Experiment gives BaTiO3 (P4mm) a density of 6.017 g/cm³ (theoretical (fully dense) density). At the r2SCAN+rVV10 level, tetragonal BaTiO3 in P4mm shows a calculated density of 6.05 g cm⁻³, an energy relative to the most stable decomposition products of -47 meV/atom and a cohesive energy (E_coh) of 6.63 eV per atom. According to DFT-r2SCAN, Ba3Bi5 in Fdd2 has a calculated density of 7.63 g cm⁻³, an energy relative to the most stable decomposition products of -1 meV/atom, a cohesive energy (E_coh) of 3.08 eV per atom and a density of states at the Fermi level of 0.39 per eV per atom. At the r2SCAN+rVV10 level, PbAc4Se3 in I4/mmm shows a calculated density of 8.34 g cm⁻³, an energy relative to the most stable decomposition products of -1 meV/atom, a cohesive energy (E_coh) of 5.17 eV per atom and a density of states at the Fermi level of 0.37 per eV per atom. According to r2SCAN+rVV10, In31RuTe16S32 in Cm has a calculated density of 4.56 g cm⁻³, an energy relative to the most stable decomposition products of 71 meV/atom and a cohesive energy (E_coh) of 3.42 eV per atom. At the r2SCANh level, MgZn15Si8O32 in C2 shows a calculated density of 4.59 g cm⁻³ and an energy relative to the most stable decomposition products of 19 meV/atom. At the r2SCAN+rVV10 level, Sc3Ti5N8 in R-3m shows a calculated density of 5.03 g cm⁻³, an energy relative to the most stable decomposition products of 8 meV/atom, a cohesive energy (E_coh) of 6.83 eV per atom and a density of states at the Fermi level of 0.35 per eV per atom. According to DFT-r2SCAN, LaNdAl6 in P-6m2 has a calculated density of 4.24 g cm⁻³, an energy relative to the most stable decomposition products of 3 meV/atom and a density of states at the Fermi level of 0.32 per eV per atom. At the DFT-r2SCAN level, SmCu6In6 in Immm shows a calculated density of 8.88 g cm⁻³, an energy relative to the most stable decomposition products of 2 meV/atom and a density of states at the Fermi level of 0.21 per eV per atom. At the DFT-r2SCAN level, HfZr2Mn9 in P3m1 shows a calculated density of 7.42 g cm⁻³, an energy relative to the most stable decomposition products of 36 meV/atom, a cohesive energy (E_coh) of 4.00 eV per atom and a density of states at the Fermi level of 0.71 per eV per atom. At the DFT-r2SCAN level, Ca2InTaO6 in P21/c shows a calculated density of 6.28 g cm⁻³, an energy relative to the most stable decomposition products of -12 meV/atom and a cohesive energy (E_coh) of 6.14 eV per atom. At the DFT-r2SCAN level, NbIrZn in P-62m shows a calculated density of 12.74 g cm⁻³, an energy relative to the most stable decomposition products of -6 meV/atom, a cohesive energy (E_coh) of 5.48 eV per atom and a density of states at the Fermi level of 0.75 per eV per atom. At the r2SCAN+rVV10 level, Ti3SnO8 in Cmmm shows a calculated density of 5.02 g cm⁻³, an energy relative to the most stable decomposition products of 31 meV/atom and a cohesive energy (E_coh) of 6.41 eV per atom. At the DFT-r2SCAN level, Pd2GaTe in Pmc21 shows a calculated density of 9.04 g cm⁻³, an energy relative to the most stable decomposition products of 111 meV/atom, a cohesive energy (E_coh) of 3.75 eV per atom and a density of states at the Fermi level of 0.43 per eV per atom. According to DFT-r2SCAN, BaPd2PbAs in P4/nmm has a calculated density of 9.01 g cm⁻³, an energy relative to the most stable decomposition products of 30 meV/atom, a cohesive energy (E_coh) of 3.91 eV per atom and a density of states at the Fermi level of 0.57 per eV per atom. In experiments on AuIn2 (Fm-3m), the density is 10.3 g/cm³. At the DFT-r2SCAN level, blue gold (AuIn2) shows a calculated density of 9.97 g cm⁻³, an energy relative to the most stable decomposition products of -63 meV/atom, a cohesive energy (E_coh) of 3.04 eV per atom and a density of states at the Fermi level of 0.33 per eV per atom. At the r2SCAN+rVV10 level, Cs2AuBr5 in I4mm shows a calculated density of 4.82 g cm⁻³, an energy relative to the most stable decomposition products of 18 meV/atom and a cohesive energy (E_coh) of 2.76 eV per atom. According to DFT-r2SCAN, Nb4Sn3 in I4/mmm has a calculated density of 8.80 g cm⁻³, an energy relative to the most stable decomposition products of 42 meV/atom, a cohesive energy (E_coh) of 5.22 eV per atom and a density of states at the Fermi level of 0.67 per eV per atom. According to r2SCAN+rVV10, HgCdSe2 in P-4m2 has a calculated density of 6.81 g cm⁻³, an energy relative to the most stable decomposition products of 17 meV/atom and a cohesive energy (E_coh) of 2.34 eV per atom. At the r2SCANh level, La7InAl7HfO24 in Cm shows a calculated density of 6.83 g cm⁻³ and an energy relative to the most stable decomposition products of 128 meV/atom. According to DFT-r2SCAN, LiZnPS4 in I-4 has a calculated density of 2.57 g cm⁻³, an energy relative to the most stable decomposition products of -11 meV/atom and a cohesive energy (E_coh) of 3.39 eV per atom. According to r2SCAN+rVV10, CaPbO2 in Pmmn has a calculated density of 6.25 g cm⁻³, an energy relative to the most stable decomposition products of 202 meV/atom and a cohesive energy (E_coh) of 4.83 eV per atom. According to r2SCAN+rVV10, ThTcBr in R-3m has a calculated density of 8.18 g cm⁻³, an energy relative to the most stable decomposition products of -37 meV/atom, a cohesive energy (E_coh) of 5.78 eV per atom and a density of states at the Fermi level of 0.62 per eV per atom. In the lab, ZnMoTeO6 (P21212) shows a density of 5.3 g/cm³ (orthorhombic, directly measured, not from cell). According to r2SCAN+rVV10, ZnMoTeO6 in P21212 has a calculated density of 5.52 g cm⁻³, an energy relative to the most stable decomposition products of 13 meV/atom and a cohesive energy (E_coh) of 4.74 eV per atom. According to DFT-r2SCAN, MoPt2-type VNi2 has a calculated density of 8.39 g cm⁻³, an energy relative to the most stable decomposition products of -10 meV/atom, a cohesive energy (E_coh) of 4.88 eV per atom and a density of states at the Fermi level of 0.82 per eV per atom.